Calculated properties

With DFT (PBEsol), we obtain for the band of the Si-O stretch of O bonded to Si and Zn (one mode per cell) at the reacting site after the step O-SiMe3* + ZnEt2 → O-ZnEt* + SiMe3Et (earlier: SiMe3(NMe2) binds at O-H and loses NMe2 as HNMe2) on hydroxylated (101) face of α-cristobalite SiO2 with 4.9 OH nm⁻² present as single silanols (supercell cross-section 1.6 nm²) (remark: the product may have lower forms) a ⟨d⟩ of the stretching bonds of 1.592 Å.